First-principles data

r2SCAN run on K2Li2TiTe4 (#21) finished: formation energy = -1.15 eV/atom
BLYP run on La2PtPdP2 (#187) finished: formation energy = -1.34 eV/atom
PBEsol run on CaPtP (#187) finished: formation energy = -1.15 eV/atom
MS0 run on TaNi6In (#123) (remark: doubtful: it includes the strain energy of another functional's geometry) finished: formation energy = -0.22 eV/atom